Computed values

- α-cristobalite SiO2(101) with a single-silanol density of 4.9 nm⁻², band of the symmetric Hf-C stretch of CH bonded to two C and Hf (mixed with the skeletal bend at Hf bonded to five C and three O; one mode per cell) at the reacting site after the step O-Hf(C5H5)(NMe2)(OH)* + H2O → O-Hf(C5H5)(OH)2* + HNMe2 (earlier: HfCp(NMe2)3 binds at O-H and loses NMe2 as HNMe2, then H2O replaces the grafted group's NMe2 with OH, releasing HNMe2), 1.6 nm² supercell: r²SCAN+rVV10 (remark: the product may have lower forms; less sure, as it couples to atoms that were held) band composition (share of the assigned motion) 54 %
- amorphous Si3N4 with 4.3 NH2 and 4.3 NH per nm², band of the rock of CH3 bonded to Si (the 3rd highest in wavenumber of 4 such; one mode per cell) at the reacting site after the step N-H* + SiMe3(NMe2) → N-SiMe3* + HNMe2, 1.2 nm² cell: r²SCAN+rVV10 (remark: one small patch, and a learned potential made the glass; the product may have lower forms) band composition (share of the assigned motion) 73 %